PBEsol predicts that Mg3Zn3W2N8 (Pm) (under biaxial strain of +3% in the (001) plane) has a longest distance from Mg to its first shell of neighbours of 2.158 Å and a strain normal to the (001) plane of -2.574 %. PBE predicts that MgZn2O3 (Cmc2_1) (under biaxial strain of +1.5% in the (001) plane) has a longest distance from Mg to its first shell of neighbours of 2.004 Å and a strain normal to the (001) plane of -1.483 %. PBE+D3(BJ) predicts that Mg2ZnCl6 (C2/m) (under biaxial strain of +2% in the (100) plane) has a longest distance from Mg to its first shell of neighbours of 2.516 Å and a strain normal to the (100) plane of -1.091 %. PBEsol gives MgTiGeO5 (Amm2) (-1.2% biaxial strain in the (010) plane) a longest distance from Mg to its first shell of neighbours of 2.236 Å and a strain normal to the (010) plane of 1.135 %.